Computed values

At the B3LYP-D4/C-PCM with no outer waters level, aqueous [V(H3SiO4)(H2O)5]²⁺ (octahedral, triplet, ligand bound by 1 O, protonated at O ×3; ligand, in any protonation state: silicate) shows a largest harmonic vibrational wave number ν̃ of 3816 cm^-1. At the HSE06 ΔSCF on r2SCAN+rVV10 geometries level, an N atom (bonded to 3 H, and to Ti of the surface) of intact adsorbed NH3 on pristine anatase TiO₂(101) (0.86 nm⁻² coverage) shows a N 1s binding energy (referenced to the vacuum level of the adsorbate-free surface, calibrated to one measured line) of 405.96 eV. According to transition-state theory on HSE06-D3(BJ)//r2SCAN+rVV10 with a CCSD(T) cluster correction, the etch step (*O)SiF3 + HCl(g) → *OH + SiClF3(g) (HCl breaking the last Si-O back bond; once the site has reacted with 2 HF) on α-cristobalite SiO₂(101) with a surface NH₂ density of 4.9 nm⁻² (simulation cell of 1.63 nm²) (remark: r2SCAN+rVV10 missed its lab check on barriers; a higher saddle may lie on the way; the surface is metastable, as it has a lower form) has a log₁₀ of the barrier-crossing rate (s⁻¹ per free site) from the gas phase at 25 °C and 1 Torr of -18.4, a log₁₀ of the barrier-crossing rate (s⁻¹ per free site) from the gas phase at 250 °C and 1 Torr of -9.6 and a log₁₀ of the barrier-crossing rate (s⁻¹ per free site) from the gas phase at 600 °C and 1 Torr of -4.9. According to ωB97M-V//ωB97X-D3(BJ), GeH₄ + TiCl₄ → GeH₃Cl + TiHCl₃ (gas-phase ligand exchange) (remark: not checked against measurements) has a ΔH_rxn at 298 K of 94.7 kJ mol⁻¹, a reaction free energy ΔG at 100 °C and 1 bar of 83.0 kJ mol⁻¹, a reaction free energy ΔG at 200 °C and 1 bar of 79.7 kJ mol⁻¹, a reaction free energy ΔG at 300 °C and 1 bar of 76.4 kJ mol⁻¹ and a reaction free energy ΔG at 400 °C and 1 bar of 73.1 kJ mol⁻¹. According to HSE06 on r2SCAN geometries, an O atom (bonded to 1 In and 2 Ga at 1.86 to 2.13 Å) in amorphous In-Ga oxide (In:Ga = 1:2) (defect-free, quenched sample 3) (remark: such values missed their lab check; a learned potential made the glass) has a ¹⁷O quadrupole coupling constant (C_Q) of 2.21 MHz. At the harmonic transition-state theory on r2SCAN+rVV10//rev-vdW-DF2 level, the reaction SiHCl3* → SiHCl2* + Cl* on Si-terminated IrSi(011) (axes b < a < c) precovered with 2.5 CH2CHCH2 per nm² (in-plane cell area 1.57 nm²) (remark: the same calculation in rev-vdW-DF2 missed its lab check on clean surfaces' barriers; the barrier may be too high, as the path starts above the reactants' lowest state; the layer rearranges into a higher form than its reference, and a lower one may exist; the saddle is mainly another motion than the bond's breaking; further bonds break past the saddle) shows a log10 k_f(200 °C) in s⁻¹ of 3.1, a log10 k_f(300 °C) in s⁻¹ of 4.6, a log10 k_f(400 °C) in s⁻¹ of 5.7, a log10 k_b (s⁻¹ per site, unit coverages) at 300 °C of -3.2 and a log10 of the reactive uptake coefficient at 300 °C, excluding site blocking by the layer of -8.0. At the PBEsol on HSE06 geometries level, Fe on Y's site in cubic Y2O3 in Ia-3 (charge -2, spin 3/2, on the Y site with 6 O at a mean 2.28 Å, about C1 symmetry, nucleus: O with 1 Fe at 2.14 Å and 3 Y at 2.22 to 2.28 Å, 2.14 Å from the atom with the most spin) shows a ¹⁷O A_iso of -7.08 MHz, a ¹⁷O anisotropic HFCC A_aniso (A∥ = A_iso + 2A_aniso) of 1.40 MHz, a ¹⁷O NQCC of -2.01 MHz and a net spin within the atom's Voronoi cell of 0.043 electrons. According to HSE06 hybrid DFT, a Ga vacancy near the interface of pseudomorphic Al0.5Ga0.5N on GaN(0001) (1.0 Å into the Al0.5Ga0.5N from interface 2, the N face, (000-1), of GaN against Al0.5Ga0.5N, at a site bonded to 4 N) (remark: one site in one model; the defect moves or rebonds away from this site) has a net spin magnetic moment in charge state +3 of 0.00 Bohr magnetons and a shortest N···N separation across the vacancy, charge state +3 of 1.25 Å. According to r2SCAN with half a core hole, an O atom (neighbours Zn at 2.01 Å (which has 5 O), In at 2.11 Å (5 O), In at 2.12 Å (5 O), Ga at 2.15 Å (5 O); 2.77 Å from the defect) at an O vacancy (charge +2; the missing O was bonded to 2 In and 1 Ga; nearest metals In at 2.3 Å, In at 2.3 Å, Ga at 2.4 Å, Zn at 2.6 Å and Zn at 3.4 Å) in amorphous indium gallium zinc oxide with an atomic ratio of In:Ga:Zn = 4:2:3 (broadening of 1 eV, energy axis shifted so the ZnO peak matches experiment) (remark: such values missed their lab check; a learned potential made the glass) has a X-ray absorption onset E_onset at the O K edge (0.25 Mb criterion) of 531.51 eV, an O K-edge XAS centroid (528–548 eV) of 538.77 eV, an energy of the 1st of 3 peaks in the oxygen K-edge X-ray absorption spectrum of 533.3 eV, an O K-edge XAS peak position (peak 2 of 3) of 536.2 eV and an O K-edge XANES peak position (peak 3 of 3) of 543.2 eV. At the r2SCAN + Kubo-Greenwood on PBEsol geometries level, randomly distributed substitutional V on Al sites in AlNi in Pm3̄m (6% of Al sites or 2.8 defects per 100 total sites, initial magnetic moments parallel, no phonons, isotropic average) (remark: this functional tends to overestimate metals' moments) shows a residual electrical resistivity of the up-spin subband alone (initial moments taken as spin up) of 81 uOhm cm and a residual resistivity ρ_↓ of the spin channel antiparallel to the initial magnetic moments of 57 uOhm cm. According to ωB97X-D3(BJ), the product complex of the gas-phase ligand exchange W(CH3)2F4 + Al(CH3)3 → W(CH3)3F3 + Al(CH3)2F (singlet) has a r(W–F) of the scissile bond of 2.15 Å, a W–F Mayer BO (bond cleaved in the reaction) of 0.40, a r(Al–C) of the scissile bond of 3.39 Å, an Al–C Mayer BO (bond cleaved in the reaction) of 0.00, a tungsten–carbon distance for the bond that the reaction forms of 2.17 Å and a Mayer bond order (MBO) of the W–C bond created during the reaction of 1.13. At the DFT (PBEsol) level, the F–In complex (Fᵢ–In_{Ge}) in diamond-cubic Ge (at the experimental lattice parameters, q = 0, point group C1, nearly Cs) (remark: the cell may be too small) shows a F-Ge bond distance at the defect in the 64-site cell with one k-point of 1.875 Å. According to r2SCAN meta-GGA, an In atom (bonded to 6 O at 2.11 to 2.29 Å) (the higher in coupling of 2 such) in non-crystalline In-Ga oxide of metal composition In:Ga = 3:1 (sample 5, generated by quenching, no defect introduced) (remark: such values missed their lab check, which had only other elements; a learned potential made the glass; the sign means little, as η is near 1) has a QCC C_Q for In-115 of 151 MHz and a η (EFG) of 1. According to r2SCAN meta-GGA, an O atom (bonded to 4 In; 3.91 Å from the defect) at interstitial H (charge -1; as H on metal; nearest metals In at 1.8 Å, In at 2.2 Å, In at 2.8 Å, Ga at 3.6 Å and In at 3.6 Å) in amorphous In-Ga-Zn oxide (In:Ga:Zn = 3:1:1) (remark: not checked against measurements; a learned potential made the glass; the structure isn't a minimum in HSE06; usually not the lowest form at this charge; includes a lasting rearrangement of the glass; without the cell's charged background, about 0.2 eV higher per unit of positive charge; with the core hole its sign may differ) has an initial-state ΔBE(O 1s) vs. the O mean in the defect-free film of -0.07 eV and an initial-state oxygen 1s core-electron binding energy minus that of the same atom without the defect of -0.04 eV. At the HSE06 hybrid DFT level, Hf on Zr's site next to Si on Zr's site in monoclinic ZrO2 in P21/c (charge -1, spin 1/2, about C1 symmetry, nucleus: O with 1 Si at 1.66 Å, 1 Hf at 2.12 Å and 1 Zr at 2.22 Å, 1.66 Å from the atom with the most spin) shows a ¹⁷O A_iso of -63.0 MHz, a ¹⁷O anisotropic HFCC A_aniso (A∥ = A_iso + 2A_aniso) of -8.77 MHz, a ¹⁷O NQCC of -3.28 MHz, a quadrupole asymmetry parameter of 0.57, a net spin within the atom's Voronoi cell of 0.054 electrons and a s-projected spin magnetization within the atom's PAW sphere of 0.007 electrons. At the r2SCAN + Landauer transport level, the (505̄1) twinning boundary in the WC-type phase of TaN (remark: this method missed its lab check on pure metals' clean boundaries; a lower structure may exist; sensitive to the cell, as the crystal has few channels; may not be converged) shows a RA of 90.2 fΩ m², a 1 − T̄ (T̄ = mean electron transmission probability) of 75.7 % and a Landauer conductance per unit area of 0.008392 ×10¹⁵ S/m². According to PBEsol ΔSCF on r2SCAN geometries, W on Hf's site next to Y on Hf's site in monoclinic HfO2 in P21/c (charge +1, atom: O with 1 W at 1.86 Å, 1 Hf at 2.20 Å and 1 Y at 2.37 Å, 1.9 Å from the defect) (remark: such values missed their lab check) has an O 1s BE shift referenced to the same crystallographic site in the pristine host of 0.78 eV and an O 1s core-level binding energy shift relative to the average over O sites in the perfect crystal of 0.55 eV. According to RPBE at r2SCAN's lattice, C on N's site next to Ca on Al's site in wurtzite AlN in P63mc (charge +4, C1 symmetry, local vibrational mode: the only one, mainly a stretch of N-C) has a harmonic frequency ω of 2078 cm^-1. At the DFT (PBEsol) level, the band of the Si-H stretch of SiH bonded to three Si (2 modes per cell) at the reacting site after the step SiHCl3(g) → SiHCl2* + Cl* (at two bonded surface atoms (bare Ge and bare Ge)) on otherwise H-terminated Si(110) (in-plane cell area of 1.3 nm²) (remark: the product may have lower forms) shows an intensity-weighted mean harmonic frequency of 2113 cm^-1. At the DD-RSH-CAM level, Hf on Mg's site in MgZn7Se8 in F-43m (an ordered alloy) shows a zero-phonon line for hole capture in charge state +1 of 2.13 eV, a reorganization energy for hole capture by the q = +1 defect of 0.30 eV, a ⟨ħω⟩ (h⁺ capture, initial q = +1) of 26 meV, a lower bound on the electron–phonon coupling strength (Huang–Rhys S) for hole capture at defect charge +1 of 11.5, a ΔE_b (classical, nonradiative hole capture, q = +1) of 2.82 eV and a peak emission energy E_em for hole capture at charge +1 (if radiative) of 1.83 eV. According to r2SCAN+rVV10, t-phase Hf₀.₂₅Zr₀.₇₅O₂ (P42/nmc) with 12.5% Y (cation-site basis) and 3.12% compensating O vacancies (O-site basis) (relaxed lattice parameters and positions (zero stress), one Zr₂₁Hf₇Y₄O₆₂ SQS, no configurational averaging) has a mean Y charge state from Bader partitioning, positive for electron loss of 2.27 e. According to r2SCAN+rVV10, the added Co atom (originally bonded to 4 Cl) carrying 1 THF on CoCl₂(101̄4) plus one CoCl₂ unit (surface area of 1.49 nm² per cell) has a Bader charge of the Co atom of 1.18 e, a total Bader charge on the ligands of 0.08 e, a Co atom outward displacement of 0.78 Å, a shortest bond length between the Co atom and the surface of 2.25 Å and a remaining back-bond count of the Co atom to the surface of 2. At the LAK on r2SCAN geometries level, an In atom (neighbours O at 2.10, 2.21, 2.27, 2.27, 2.27 and 2.43 Å; H at 2.31 Å; nearest metal Zn at 3.01 Å; 2.31 Å from the defect) at an O vacancy with one H 4.1 Å away (charge 0; as H on metal; the missing O was bonded to 2 In and 1 Zn; the metals nearest to the vacant site are In at 1.8 Å, In at 1.9 Å, Zn at 2.2 Å, Zn at 2.5 Å and In at 3.5 Å) in amorphous InGaZnO₄ with a low mass density of 5.24 g cm⁻³ (remark: a learned potential made the glass; this form is never the stable one in HSE06) shows a s-projected atomic spin population (PAW sphere) of 0.006 electrons, a l = 1 projected spin population in the atom's PAW augmentation sphere of 0.003 electrons and a d spin density integrated over the atom's PAW sphere of 0.001 electrons. At the r2SCAN meta-GGA level, an O atom (bonded to 2 Ga and 1 Zn; 3.39 Å from the defect) at an O vacancy holding two H (charge +2; as one H on metal and a hydroxyl; the missing O was bonded to 1 Ga and 2 Zn; nearest metals Ga at 1.9 Å, Zn at 2.0 Å, Zn at 2.5 Å, Ga at 3.3 Å and Zn at 3.4 Å) in amorphous indium gallium zinc oxide with an atomic ratio of In:Ga:Zn = 1:1:2 (remark: not checked against measurements; a learned potential made the glass; without the cell's charged background, about 0.2 eV higher per unit of positive charge; with the core hole its sign may differ) shows an initial-state ΔBE(O 1s) vs. the O mean in the defect-free film of 1.02 eV and an initial-state oxygen 1s core-electron binding energy minus that of the same atom without the defect of 0.69 eV.